First-principles data

Task: estimate the optB88-vdW result for Hf3ZrTi2N6 (space group No. 1).
Answer: average DOS within approximately ±0.4 eV of the Fermi level 0.360 states/eV per atom

Q: What does hybrid DFT (HSE06) give for a neutral Te-on-Se antisite (site 2 of 4) in a sheet of Hf2PtSe4Te2 (supercell size: 27 atoms)?
A: The E_vac − E_VBM is 5.1 eV.

Task: estimate the MS-PBEl result for SrCaScCuO6 (space group F-43m).
Answer: average DOS within approximately ±0.4 eV of the Fermi level 0.398 states/eV per atom

Q: What does BEEF-vdW give for a F atom occupying an O lattice site (site 1 of 4) in CuZnP2O7 (space group No. 5) (1 out of 28)?
A: The cell spin magnetic moment is 3 μ_B.

Task: estimate the hybrid DFT (HSE06) result for a neutral vacant Zn site in ordered Mg2.5Zn0.5Ga2 (space group No. 123) (supercell size: 40 atoms).
Answer: average DOS within approximately ±0.4 eV of the Fermi level 0.316 states/eV per atom

Q: What does DFT (r2SCAN) give for a Ga atom occupying a Sn lattice site (site 3 of 4) in MgLa2Sn9 (space group No. 123) (1 out of 18)?
A: The unit-cell edge length a is 4.760 Å, the c lattice constant is 14.12 Å, the ⟨d_NN⟩ (dopant site, 12-fold coordination) is 3.365 Å and the volumetric strain based on volume per atom is -1.027 %.

Task: estimate the HISS result for ordered Sr0.8Ca0.2O (space group No. 87).
Answer: calculated E_g (direct) 5.758 eV

Q: What does hybrid DFT (HSE06) give for a (001) slab of Pd2Te (thickness of about 12 Å, with substitution of the outermost Pd by Ag)?
A: The work function is 3.7 eV.